At the rSCAN level, a 2D sheet of Mo₂WS₄TeSe (remark: doubtful: it includes the strain energy of another functional's geometry) shows a mixing energy relative to isostructural WMo₂S₄Se₂ and WMo₂S₄Te₂ sheets of 7.597 meV atom⁻¹.